{"formula": "InSn₄Bi", "sg": "C2/m, no. 12", "xc": "DFT-r2SCAN", "absorption of a small sphere in water (400 to 700 nm) [μm²/μm³]": 6.4, "absorption of a small sphere in water (700 to 1350 nm) [μm²/μm³]": 1.5}
{"formula": "Sc₄Pt₃Ag", "sg": "R3̄m, no. 166", "xc": "DFT-r2SCAN", "absorption of a small sphere in water (400 to 700 nm) [μm²/μm³]": 30, "absorption of a small sphere in water (700 to 1350 nm) [μm²/μm³]": 6.1}
{"formula": "Mg₄Ag₅Ga₂", "sg": "C2/m, no. 12", "xc": "DFT-r2SCAN", "absorption of a small sphere in water (400 to 700 nm) [μm²/μm³]": 11, "absorption of a small sphere in water (700 to 1350 nm) [μm²/μm³]": 3.3}
{"formula": "Ca3Au4Ge4", "sg": "Immm", "xc": "DFT-r2SCAN", "absorption of a small sphere in water (400 to 700 nm) [μm²/μm³]": 19, "absorption of a small sphere in water (700 to 1350 nm) [μm²/μm³]": 11}
{"formula": "Y₃AgIn₅", "sg": "P6̄2m, no. 189", "xc": "DFT-r2SCAN", "absorption of a small sphere in water (400 to 700 nm) [μm²/μm³]": 13, "absorption of a small sphere in water (700 to 1350 nm) [μm²/μm³]": 4.8}
{"formula": "Ca₂Pt₃Si₅", "sg": "Ibam, no. 72", "xc": "DFT-r2SCAN", "absorption of a small sphere in water (400 to 700 nm) [μm²/μm³]": 18, "absorption of a small sphere in water (700 to 1350 nm) [μm²/μm³]": 6.6}
{"formula": "Sc2Pt4GaGe", "sg": "Amm2", "xc": "DFT-r2SCAN", "absorption of a small sphere in water (400 to 700 nm) [μm²/μm³]": 13, "absorption of a small sphere in water (700 to 1350 nm) [μm²/μm³]": 4.9}
{"formula": "Zr₃NiRhPdAl₃", "sg": "P6̄, no. 174", "xc": "DFT-r2SCAN", "absorption of a small sphere in water (400 to 700 nm) [μm²/μm³]": 13, "absorption of a small sphere in water (700 to 1350 nm) [μm²/μm³]": 3.8}